Simulation summary

According to DD-RSH-CAM, magnesium cadmium oxide (Mg3CdO4) [Pmmm, no. 47] (under uniaxial strain of -0.75% in the [100] direction) has a calculated E_gap of 5.09 eV. At the r2SCAN level, GeLi2S4Sn [Cm, no. 8] (remark: doubtful) shows a hole effective mass (harmonic mean over directions) of 0.673 mₑ. At the HSE06 level, Hg3Zn2Te5 [I-4m2] (+2.4% uniaxial strain along [001]) shows an average volume per atom of 32.9 A^3/atom. At the DD-RSH-CAM level, lithium tantalum sulfide (Li3TaS4) [P-43m, no. 215] shows a calculated E_gap of 5.78 eV. At the PBEsol level, tin silicide (Sn7Si) [P-43m, no. 215] shows an average volume per atom of 32.6 A^3/atom. According to revTPSS, Cd5S3Te2 [I-4m2] has a calculated E_gap of 0.66 eV. Experimentally, CdS0.6Te0.4 (alloy) has an optical gap of 1.54 eV (film, direct allowed transition, Tauc plot). According to PBEsol+DMFT, nickel tin antimonide (Ni2SnSb) [R-3m, no. 166] has a calculated E_gap of 0.00 eV. At the PBEsol level, AgBiSTe [R3m] shows a lowest zone-centre optic mode frequency (negative when imaginary) of 62.72 1/cm. At the r2SCAN+D3(BJ) level, HfZrS4 [C2/m] (-3% uniaxial strain along [010]) shows an average volume per atom of 22.5 A^3/atom. At the PBEsol level, the La-Cu-In compound La4CuIn3 [Pmm2, no. 25] (under uniaxial strain of -1% in the [010] direction) shows a lowest zone-centre optic mode frequency (negative when imaginary) of 13.86 1/cm. At the optB88-vdW level, Ca2Co3FeP2Si2 [C2, no. 5] shows a calculated E_gap of 0.00 eV. At the PBEsol level, strontium lanthanum oxide (SrLaO4) [Cm, no. 8] (remark: without LO-TO splitting) shows a top zone-centre optical mode of 1022 1/cm.